Computed values

Q: What does HISS give for a Si dangling bond (backed by three Si, a centre of the Pb family) near the interface of SiO$_{2}$ on (001) silicon (1.0 Å into the Si from interface 1) (remark: one site in one model; the same calculation in HSE06 failed its lab check)?
A: The thermodynamic charge-state transition energy (0/-1) from the top of the silicon valence band is 1.10 eV.